First-principles data

We ran LAK on Si on Hf's site in a stack of amorphous HfO2 between TiN(001) electrodes (3.1 Å from the electrode's outer plane at interface 1, in the amorphous HfO2, at a site bonded to 1 N + 5 O, 8.6×10¹³ per cm²) (remark: one site in one model; the defect moves or rebonds away from this site) and found that its number of Bader electrons that the electrode gains from the defect is -0.09 and its Bader charge of the Si atom is 3.35 e.